First-principles data

DFT (r2SCAN) predicts that B at the coincidence interface of Mo(110) with Ti-terminated TiN(111) (most stable site, one solute atom per 0.98 nm², matched at 14:13 surface cells, rotated by 0.8°, TiN strained by 0.2% and -2.7%) (remark: an idealized interface, with no sites tried inside the TiN) has a smallest B-Mo spacing around the B solute of 2.04 angstrom, a smallest B-Ti spacing around the B solute of 2.11 angstrom, a Q_Bader(B solute) of -1.46 e, a local magnetic moment of the B solute from Hirshfeld analysis of 0.00 μ_B and a Voronoi volume VV of solute B of 10.2 Å³.

DFT (r2SCAN) predicts that an iridium-on-gallium substitution in gallium(III) nitride (remark: the spin is unsure) has an Ir local moment for q = -1 (PAW sphere) of 1.80 μ_B.

DD-r2SCAN gives W on Al's site in alpha-Al2O3 (R-3c) (in its lowest form at each charge) (remark: the supercell may bias an open shell's anisotropy; not checked against measurements) a lowest principal value of the force dipole tensor at defect charge q = 0 (positive when it dilates the crystal) of 15.1 eV, a P2 (q = 0), elastic dipole tensor eigenvalue with P1 ≤ P2 ≤ P3 (positive for expansion) of 17.9 eV and a largest principal value of the elastic dipole tensor in charge state 0 (positive for lattice expansion) of 17.9 eV.

LAK on r2SCAN geometries gives an In atom (neighbours O at 2.03, 2.10, 2.13, 2.15 and 2.22 Å; nearest metal Ga at 3.09 Å; 2.47 Å from the defect) at an O vacancy (charge +1; the missing O was bonded to 1 In and 2 Ga; nearest metals Ga at 1.8 Å, Ga at 2.0 Å, In at 2.5 Å, In at 3.2 Å and Ga at 3.7 Å) in amorphous InGaZnO4 (cooled at 3 K/ps) (remark: a learned potential made the glass; this form is never the stable one in HSE06) a s-channel spin population in the atom's projector augmented-wave sphere of -0.002 electrons, a spin-up minus spin-down p occupancy of the atom's PAW sphere of 0.000 electrons and a spin-up minus spin-down d occupation in the atom's PAW sphere of 0.003 electrons.

DD-RSH-CAM predicts that tantalum on a lattice site in germanium has a dNN(Ta–Ge) at q = +1 of 2.62 angstrom, a Ta off-site displacement, q = +1 of 2.21 angstrom, a dNN(Ta–Ge) at q = -1 of 2.49 angstrom and a Ta off-site displacement, q = -1 of 0.07 angstrom.

optB88-vdW//r2SCAN+rVV10 gives an inhibitor layer of hexanethiol (bound by HexSH → C6H13S* + ½ H2) on bare Ru(0001) (1.57 nm² cell) (remark: r2SCAN+rVV10 missed its lab check on layers' densities and losses) a differential reaction energy per molecule between coverages of 0 and 0.6 nm⁻² of -2.82 eV, a differential reaction energy per molecule between coverages of 0.6 and 1.3 nm⁻² of -2.86 eV, a differential reaction energy per molecule between coverages of 1.3 and 1.9 nm⁻² of -3.01 eV, a differential reaction energy per molecule between coverages of 1.9 and 2.5 nm⁻² of -2.38 eV, a differential reaction energy per molecule between coverages of 2.5 and 3.2 nm⁻² of -2.17 eV and a differential reaction energy per molecule between coverages of 3.2 and 3.8 nm⁻² of -2.49 eV.

r2SCAN+rVV10//rev-vdW-DF2 predicts that CH3CHCH2 adsorbate on CoSi2(111), Si-terminated (remark: the same calculation in rev-vdW-DF2 missed its lab check on binding energies) has a harmonic Gibbs free energy of adsorption at 10 Pa and 200 °C of 0.37 eV, a harmonic Gibbs free energy of adsorption at 10 Pa and 300 °C of 0.64 eV and a harmonic Gibbs free energy of adsorption at 10 Pa and 400 °C of 0.91 eV.

DFT (PBEsol) gives the band of the antisymmetric Hf-Cl stretch of Cl bonded to Hf (mixed with the skeletal bend at In bonded to six O; the higher in wavenumber of 2 such; one mode per cell) at the reacting site after the step O-H* + HfCl4 → O-HfCl3* + HCl on hydroxylated bixbyite-phase In2O3(111) with 3.4 × 10¹⁴ bridging OH per cm² (lateral cell size 1.8 nm²) (remark: not checked against measurements; the product may have lower forms; less sure, as it couples to atoms that were held) an IR intensity per cell with the field normal to the surface of 2.1 km/mol.

DFT (r2SCAN) predicts that monoclinic ZrO2, space group P21/c, doped with gallium (12.5% of cation sites) and containing 3.12% compensating oxygen vacancies (zero external stress, random alloy modelled by one Zr28Ga4O62 SQS) (remark: not checked against measurements) has a shortest axis of the pseudocubic unit cell of 5.099 angstrom, an intermediate-length cell edge in the pseudocubic setting of 5.200 angstrom and a length of the longest pseudocubic cell edge of 5.282 angstrom.

r2SCAN with HSE06 band edges gives tantalum at an interstitial site in alpha-quartz germanium oxide (P3121) (at the chemical-potential limit giving the lowest formation energy, Δμ(Ta) = -4.21 eV (elemental reference)) (remark: a lower state may be missing; an unsure finite-size correction; the guest may have taken a host atom's site; not checked against measurements) a defect formation energy ΔHD,q (q = +4, EF = EV) of -7.31 eV, a defect formation energy ΔHD,q (q = +3, EF = EV) of -6.23 eV and a formation energy with the Fermi level at midgap of 2.00 eV.

r2SCAN on r2SCAN+rVV10 geometries predicts that an O atom (bonded to H and C, and to W of the surface; donating an H bond to O) of intact adsorbed acetylacetone (enol) on W(110) (clean surface) (areal coverage of 0.88 per square nanometer) has a ground-state Bader charge of O of -1.19 e, a final-state Bader charge of O, including the core-hole charge of -1.00 e and a number of electrons gained by the adsorbate on core-hole formation from Bader analysis, which overestimates the charge transfer of 0.68.

DLPNO-CCSD(T)/CBS//B3LYP-D4 plus ωB97M-V/SMD solvation gives the conversion of H2O and Zr(OH)3(NHZrF3) to Zr(OH)3(NH2) and ZrF3(OH) in an aqueous medium (1 molar in pure water, molecules treated as undissociated, explicit solvent omitted) (remark: checked against only a few measurements) a Gibbs free energy of reaction at 25 °C of -77.4 kJ mol⁻¹.

rev-vdW-DF2 predicts that the reaction CH3C* + O* → CH2C* + OH* on Rh(111) has a C-H bond length in the transition state (breaking bond) of 1.54 angstrom, a TS H···O distance (bond formation) of 1.16 angstrom, an absolute value of the transition-state imaginary frequency, frozen slab of 1225 1/cm, a net Bader charge on the adsorbate in the activated complex of -0.82 e and a zero-point energy correction to the forward activation energy of -0.17 eV.

r2SCAN+rVV10 gives Er-doped polar orthorhombic Hf0.5Zr0.5O2 (Pca2₁) with Er on 6.25% of cation sites and charge-compensating vacancies on 1.56% of O sites ((001)-oriented film, ε = -2% (biaxial), one Hf15Zr15Er2O63 special quasirandom structure, monodomain, x1 along the long cell axis, x3 along P referenced to fluorite) (remark: not checked against measurements) an elastic tensor component C11 of 438 GPa, an elastic tensor component C22 of 393 GPa, an elastic tensor component C33 of 414 GPa, an elastic tensor component C23 of 147 GPa, an elastic tensor component C13 of 142 GPa and an elastic tensor component C12 of 199 GPa.

ωB97X-D3(BJ) predicts that gaseous InMe(NH2) (name: amido(methyl)indium) has a Hirshfeld atomic charge of In of 0.42 e, a total Hirshfeld charge of the methyl group of -0.17 e, a Hirshfeld fragment charge of the amide (NH2) ligand of -0.25 e, a Hirshfeld Nα − Nβ for the In atom of 0.72, a Hirshfeld spin population of the methyl group of 0.20 and a Hirshfeld spin on NH2 of 0.08.

DFT (r2SCAN) gives a Zn atom (bonded to 4 O; 2.14 Å from the defect) at interstitial H (charge +1; as a hydroxyl; nearest metals Zn at 2.1 Å, Zn at 2.4 Å, In at 2.6 Å, In at 2.7 Å and Zn at 2.7 Å) in amorphous In-Zn mixed oxide with a molar In-to-Zn ratio of 1:3 (remark: not checked against measurements; a learned potential made the glass; includes a lasting rearrangement of the glass; without the cell's charged background, about 0.2 eV higher per unit of positive charge; with the core hole its sign may differ) a Zn 1s BE shift (initial state only) vs. mean Zn BE of the defect-free film of 0.42 eV and a Zn 1s BE shift (initial state only, same atom, defective minus pristine) of 0.63 eV.

DFT (LDA) predicts that Ga-doped polar orthorhombic Hf0.5Zr0.5O2 (Pca2₁) with Ga on 6.25% of cation sites and charge-compensating vacancies on 1.56% of O sites (polar-phase (001) in-plane lattice, ε∥ = 0%, this phase in its lowest-energy epitaxial orientation, single quasirandom Hf15Zr15Ga2O63 supercell) (remark: not checked against measurements) has an energy relative to the polar o-phase (Pca2_1) film of 0.0 meV per formula unit.

RPBE//r2SCAN+rVV10 predicts that the reaction Sc (adatom) + Ga (top layer) → Sc (top layer) + Ga (adatom) (an adatom's exchange into the top layer) on clean GaN(11-20) (1.14 nm² cell) (remark: not checked against measurements) has a reaction energy, E(products) − E(reactants) of -1.82 eV and a reaction energy into the product at the optimal site identified of -2.01 eV.

ωB97M-V//ωB97X-D3(BJ) gives gaseous CoCp(C2H4)2 (name: (cyclopentadienyl)bis(ethylene)cobalt) a change in cation energy upon geometry optimization from the neutral structure of -0.51 eV.

ωB97M-V/SMD//B3LYP-D4 predicts that the aqueous cleavage of the Si-H bond of Si(GeH3)2(OH)-H (a cluster model of SiGe) by F⁻ (3 further explicit waters, etchant at 1 mol/L, an alternative to the lowest path found, associative path) (remark: this method missed its lab check) has an activation free energy at 25 °C (largest rise from the reactants or any earlier minimum) of 90.9 kJ mol⁻¹.

DFT (LDA) gives the polar Pca2₁ phase of Hf0.5Zr0.5O2 with 6.25 cat.% Ce ((001) film, -1% biaxial strain, one Hf15Zr15Ce2O64 SQS) (remark: not checked against measurements) an a lattice parameter of 5.163 angstrom, a unit-cell parameter b of 4.974 angstrom and a lattice constant c of 5.080 angstrom.

hybrid DFT (HSE06) predicts that N on O's site in amorphous In-Ga-Zn oxide (In:Ga:Zn = 5:1:3) (remark: a learned potential made the glass; not checked against measurements, and a related check on crystals missed; a single hole may be bound too weakly) has a site-to-site variation (standard deviation) of the +1/0 defect level of 0.36 eV, a site-to-site variation (standard deviation) of the 0/-1 defect level of 0.48 eV, a standard deviation over sites of the (+1/0) transition level above the valence band maximum of 0.32 eV and a standard deviation over sites of the (0/-1) transition level above the valence band maximum of 0.48 eV.

r2SCAN+rVV10 gives monoclinic HfO2, space group P21/c, doped with neodymium (6.25% of cation sites) and containing 1.56% compensating oxygen vacancies (polar-phase (001) in-plane lattice, ε∥ = -2%, this phase in its lowest-energy epitaxial orientation, single quasirandom Hf30Nd2O63 supercell) a Z*(Nd), mean of 4.17 e, a Z*(Hf), mean of 5.12 e and a Z*(O), mean of -2.57 e.

RPBE//r2SCAN+rVV10 predicts that the etch step (*O)2SiF2 + HF(g) → (*O)SiF3 + *OH (HF breaking the Si-O back bond, with a neighbouring group of the surface as the proton's relay; once the site has reacted with 1 HF) on amorphous SiO2 with 1.4 free OH per nm² (at the Si that starts bonded to F at 1.58, F at 1.58, O at 1.59 and O at 1.60 Å, whose 1.60 Å bond breaks, 1.45 nm² cell) (remark: not checked against measurements; one patch of a glass that a learned potential made; one site of one small amorphous model; the surface is metastable, as it has a lower form) has an E_ads = E(surface + reactant) − E(surface) − E(reactant) of -0.20 eV.

r2SCAN-D4//ωB97X-D3(BJ) predicts that gaseous GeO (name: germanium monoxide) (remark: not checked against measurements) has an ionization energy (adiabatic) of 10.88 eV, a vertical electron affinity of 0.31 eV, an adiabatic electron affinity (AEA) of 0.39 eV and a vertical detachment energy of the anion of 0.44 eV.

scalar-relativistic LDA gives a neutral Mn atom interacting with a neutral Te atom in vacuum (lowest-energy state found, with respect to the isolated atoms) (remark: not checked against measurements) an interaction energy ΔE_int at 0.3 Å of 8190.6 eV, an interaction energy ΔE_int at 0.35 Å of 5530.2 eV, an interaction energy ΔE_int at 0.4 Å of 3875.6 eV, an interaction energy ΔE_int at 0.45 Å of 2801.2 eV, an interaction energy ΔE_int at 0.5 Å of 2034.6 eV and an interaction energy ΔE_int at 0.6 Å of 1090.2 eV.

r2SCAN+rVV10//rev-vdW-DF2 predicts that SiClI3 adsorbed on Ni/Si-terminated NiSi(111) (remark: the same calculation in rev-vdW-DF2 missed its lab check on binding energies) has a harmonic Gibbs free energy of adsorption at 10 Pa and 200 °C of 0.55 eV, a harmonic Gibbs free energy of adsorption at 10 Pa and 300 °C of 0.82 eV and a harmonic Gibbs free energy of adsorption at 10 Pa and 400 °C of 1.08 eV.

PBEsol on r2SCAN+rVV10 geometries gives La in place of Hf at the 180° domain wall on (100) in polar orthorhombic (Pca21) HfO2 (with the tetragonal pattern kept and the polar layers in register, charge -1, defect at (0.5, 0, 0.5) of the non-polar parent's cell, one defect per 51 Å² of wall, wall moving with oxygen staying in its cation tetrahedron) (remark: not checked against measurements; the fixed cell favours places midway through a step; depends on the cell's width; uncorrected for its images' field, which can attract the wall) an Ea for the wall step through the defect, easier direction of 0.031 eV, a migration barrier for the domain-wall step through the defect, harder direction of 0.032 eV, a largest overall uphill energy for the domain wall to get past the defect, easier of the two directions of 0.401 eV and a maximum cumulative energy rise as the domain wall passes the defect, harder direction of 0.402 eV.

rev-vdW-DF2 gives c-C5H6/NiAl(110) (Al/Ni-terminated) (remark: this method missed its lab check on binding energies) a harmonic Gibbs free energy of adsorption at 10 Pa and 200 °C of 0.67 eV, a harmonic Gibbs free energy of adsorption at 10 Pa and 300 °C of 0.94 eV and a harmonic Gibbs free energy of adsorption at 10 Pa and 400 °C of 1.22 eV.

r2SCAN+rVV10 gives the clean RuAl(110) surface after uptake of 1.0 I atoms/nm² (lateral cell area of 1.00 nm²) (remark: its electronic state is in doubt; r2SCAN+rVV10's magnetism here may be an artefact) a mean net atomic charge (Bader) of added I with 2 Ru neighbors of -0.30 e and an average I–Ru distance for added I with 2 bonded Ru neighbours of 2.700 angstrom.

DFT (r2SCAN) gives a pair made of a boron-on-carbon substitution and a boron-on-silicon substitution in zinc-blende carborundum (lowest-energy structure taken separately for each charge) (remark: not checked against measurements) a min eig(Pij), elastic dipole tensor, q = -1, EF − E_VBM = 0 (positive for expansion) of -2.8 eV, an intermediate principal value of the elastic dipole tensor (positive = expansive) for charge state -1, Fermi level at the VBM of -0.7 eV and a largest principal value of the elastic dipole tensor in charge state -1 with the Fermi level at the VBM (positive for lattice expansion) of -0.7 eV.

ωB97M(2)//PBE0-D3(BJ) gives the gas-phase reaction WO2(OEt)2 → WO2(OEt) + OEt (remark: not checked against measurements) an enthalpy of bond dissociation at 298 K of 447.6 kJ mol⁻¹.